Calculated properties

In experiments on SiC (phase not stated), the thermal conductivity is 4.9 W/(cm K) (300 K). With r²SCAN, we obtain for orthorhombic SiC (silicon carbide) (Pmm2) a lowest optical phonon at the zone centre (negative if imaginary) of 238.4 cm⁻¹, a mean lattice thermal conductivity at 300 K of 155.5 W/(m K) and a mean lattice thermal conductivity at 300 K with a single isotope of each element of 165.3 W/(m K).
Calculations on tetragonal ordered RbCaP0.5As0.5 (P4mm) with PET-OMat-S (machine-learned potential) yield a lowest optical phonon at the zone centre (negative if imaginary) of 45.29 cm⁻¹.
Calculations on TaGe2 (P6222) (at 10 GPa) with SevenNet-0 (machine-learned potential) yield a lowest optical phonon at the zone centre (negative if imaginary) of 76.50 cm⁻¹.
Calculations on trigonal SrZrF6 (strontium hexafluorozirconate) (P312) with PBEsol yield a lowest optical phonon at the zone centre (negative if imaginary) of 58.72 cm⁻¹, a mean electronic relative permittivity of 2.075, a long-wavelength refractive index (mean over directions) of 1.441 and a birefringence (extraordinary less ordinary index) of 0.030.
With PET-OMAD-S (machine-learned potential), we obtain for orthorhombic ZrNi5 (Cmmm) (+1.6% [010] uniaxial strain, lateral dimensions fixed) a lowest optical phonon at the zone centre (negative if imaginary) of 134.1 cm⁻¹.
With PBEsol, we obtain for delafossite ScCuO2 (R-3m) a lowest optical phonon at the zone centre (negative if imaginary) of 133.7 cm⁻¹, a mean electronic relative permittivity of 6.119, a long-wavelength refractive index (mean over directions) of 2.474 and a birefringence (extraordinary less ordinary index) of -0.166.
Calculations on Sc2AuGa3 (P3m1) with PBEsol yield a lowest optical phonon at the zone centre (negative if imaginary) of 96.16 cm⁻¹, a resistivity from phonons at 300 K (in the basal plane) of 24.83 μΩ cm, a resistivity from phonons at 300 K (along c) of 69.59 μΩ cm, an electron-phonon coupling constant λ of 0.168 and an electrons' mean free path at 300 K of 11.68 nm.
Calculations on Ti2MoC2Si (P63mc) with PET-OMAD-S (machine-learned potential) yield a lowest optical phonon at the zone centre (negative if imaginary) of 83.20 cm⁻¹.